formula, functional, reaction energy with an F atom [eV]
single molecule of H2(H3C)Si-OCH3, CCSD(T) at the basis limit, -1.727